Simulation summary

- InPd7 (I4/mmm, no. 139): r2SCAN ΔE_f -0.3 eV/atom
- W15HfC16 (Fmm2, no. 42): r2SCAN ΔE_f -0.2 eV/atom
- Zr8Hf7MnO32 (Fmm2, no. 42): r2SCAN ΔE_f -3.6 eV/atom
- wurtzite-derived Mg2PN3: r²SCAN+rVV10 ΔE_f -1.2 eV/atom
- Cu4O9As2 (P2_1/c, no. 14): r2SCAN ΔE_f -1.0 eV/atom
- PbIn26N27 (F-43m): r²SCANh ΔE_f 0.0 eV/atom
- ordered Sr2Sn2.5Ge0.5O8 (Cm, no. 8): r²SCANh ΔE_f -2.2 eV/atom
- InCo4Ge6 (I-42m, no. 121): r2SCAN ΔE_f 0.0 eV/atom
- PdNbTe5 (Cmcm, no. 63): r²SCAN+rVV10 ΔE_f -0.4 eV/atom
- Au2Pt3Ba (P6/mmm, no. 191): r2SCAN ΔE_f -0.6 eV/atom
- GaRuCo4 (C2/m, no. 12): r2SCAN ΔE_f 0.0 eV/atom
- Ni5S8 (F-43m, no. 216): PBEsol ΔE_f -0.4 eV/atom